First-principles data

[r2SCAN+D3(BJ)] CaNbBi2O8 (Cmmm), (100) surface, 10.4 Å film: WF = 6.84 eV
[HSE06 hybrid DFT] MgIrZn (Imma, orthorhombic), gold substitutional on iridium (Au_Ir), x_Au = 25%: N(E) within ~0.4 eV of E_F = 0.313 states/eV per atom
[r2SCAN meta-GGA] Ca5Mg (P-6m2), neutral Ca vacancy (site 2 of 3), 24-atom cell, Mg-rich: energy of formation = 0.64 eV
[r2SCAN meta-GGA] Rh3NiB2 (C2/m), neutral B vacancy (6-fold site), 36-atom cell, from the pure elements: energy of formation = 2.60 eV
[r2SCAN meta-GGA] Ni3CuAl2 (P4/mmm), (110) surface, 4.1 Å film: surface energy γ = 1.81 J/m^2
[SCAN] Hf2Ge (I4/mcm): N(E) within ~0.2 eV of E_F = 0.387 states/eV per atom
[HSE06 hybrid DFT] InTe (Fm-3m), Ge substituting for In, 1 in 16: substitution energy E_sub = 0.71 eV
[DFT (PBEsol)] Ba3Zn2Sn3Pb (Cm, monoclinic): average distance d_avg from Sn to the 3 nearest atoms = 2.783 Å, average distance d_avg from Pb to the 3 nearest atoms = 2.775 Å
[optB88-vdW] Pt4Cu5Ge (P-1, triclinic), neutral platinum vacancy (V_Pt) (next to 7 Cu, 2 Ge and 3 Pt), relative to the pure elements, supercell of 30 atoms (remark: doubtful: it includes the strain energy of another functional's geometry): energy of formation = 0.77 eV
[r2SCAN meta-GGA] Li2Sr2AsP (Pmc2_1, orthorhombic): orientationally averaged effective hole mass (harmonic average) = 0.390 m0, G_H = 29.52 GPa, modulus of elasticity (Hill average) = 72.20 GPa, maximum phonon frequency at Γ (simulation cell) = 365.5 cm⁻¹, ΔH_mix relative to LiSrAs (Pnma) and LiSrP (Pnma) = 2.856 meV/atom, VRH Poisson's ratio = 0.223
[OFR2] InGaSTe (P-3m1, trigonal), nanosheet, 1L: theoretical band-gap energy = 0.26 eV
[r2SCAN+SOC] hcp Ag (P6_3/mmc, hexagonal), niobium at a substitutional site (Nb_Ag), 1 of 36 replaced (remark: doubtful): N(E) within ~0.4 eV of E_F = 0.368 states/eV per atom
[HSE06+D3(BJ)] PdSe6Br2 (P-1, triclinic), neutral selenium vacancy (V_Se) (site 2 of 3), calculated in a cell of 27 atoms: theoretical maximum gap around the Fermi energy = 1.403 eV, theoretical occupied-unoccupied gap = 1.403 eV
[vdW-DF2] Bi2SSe2 (Pnma), (010) surface, 8.1 Å film: conduction band minimum below the vacuum level = 4.33 eV
[r2SCAN meta-GGA] TiNbAl2 (I-4m2), Ge substituting for Al (site 1 of 2), 1 in 18: N(E) within ~0.4 eV of E_F = 0.614 states/eV per atom
[HSE06 hybrid DFT] SrMgPt2Sn (I-4m2, tetragonal): N(E) within ~0.2 eV of E_F = 0.367 states/eV per atom